Zn2TeSe (space group Cm), (010) surface, ending in Zn2TeSe over Zn2TeSe, from the bulk band edges; HSE06; electron affinity χ 3.66 eV
FeSeS (space group Pmn21, #31), (010) surface, top layer Se, then Fe, from the bulk band edges; r²SCAN; electron affinity χ 4.04 eV
chalcopyrite ZnSiSb2, (101) surface, top layer half a plane of Sb, then Zn, Sb and Si, from the bulk band edges; r²SCAN+rVV10; electron affinity χ 3.58 eV
BaNi(SO4)2 (space group C2/m, #12), (100) surface, top layer O, then O and S, from the bulk band edges; r²SCAN+U; electron affinity χ 3.60 eV
Ba3NiNb2O9 (space group P-3m1), (01-12) surface, ending in half a plane of O over Ba, from the bulk band edges; HSE06; electron affinity χ 2.00 eV
AgZnNiF6 (space group C2/c, #15), (010) surface, top layer Zn, then 2 F and NiF2, from the bulk band edges; HSE06; electron affinity χ 5.83 eV
Cu2Al2Se3S (space group C2, #5), (20-1) surface, top layer Se, then Al, from the bulk band edges; HSE06; electron affinity χ 3.55 eV
Y2SiO4S (space group Pbcm, #57), (010) surface, top layer Y, then 2 O, from the bulk band edges; r²SCAN; electron affinity χ 1.48 eV